First-principles data

[DFT-PBEsol] YCrGa5 (space group P4/mmm), spins ferromagnetic: electronic density of states near the Fermi level (within about 0.4 eV) = 0.427 states/eV per atom, DOS spin polarization near EF = -10.71 %, largest local magnetic moment (spin contribution) = 2.250 μB
[PBEsol+DMFT] Fe7Ni2 (space group P-3m1), biaxially strained by +2.4% in the (0001) plane: maximum PM-phase persistent d-shell moment = 2.142 μB, max. instantaneous d moment = 2.531 μB
[RPA@r2SCAN] Co2LiZr2 (space group Immm): ΔHf = -0.1 eV atom⁻¹
[MACE-MPA-0 (machine-learned potential)] CoNi6Pd5 (space group Pmm2): volume = 13 Å³ per atom
[r2SCAN+rVV10] S4Sn2Te2Zr (space group P-3m1), uniaxial strain ε = -0.75% along [11-20]: electronic density of states near the Fermi level (within about 0.2 eV) = 0.253 states/eV per atom, strain energy per atom = 0.308 meV atom⁻¹, longitudinal stress in uniaxial tension (+) or compression (−) = -0.516 GPa
[DFT-PBEsol] In2SSn (space group I-42d), biaxially strained by +3% in the (001) plane: strain energy per atom = 7.384 meV atom⁻¹, average in-plane stress (tensile positive) = 1.274 GPa
[PET-OMat-S (machine-learned potential)] scheelite-type scandium vanadate (space group I41/a), uniaxial strain ε = -2.4% along [110]: strain energy per atom = 0.762 meV atom⁻¹, longitudinal stress in uniaxial tension (+) or compression (−) = -0.949 GPa
[DFT-r2SCAN] Cs3Rb2CuSbP (space group R3m): volume = 39 Å³ per atom
[PET-OMat-S (machine-learned potential)] Fe4IrNiSi2 (space group P-4m2): B0 = 207 GPa
[DFT-HSE06] Fe3PtNi12 (space group P4/mmm): net magnetic moment μ = 1.3 Bohr magnetons per atom
[HSE06+D3] alpha-CO (space group P213): theoretical lowest direct band-gap energy E_dir = 8.047 eV
[DFT-PBEsol] TaHf5O12 (space group C2/m): ΔHf = -3.4 eV atom⁻¹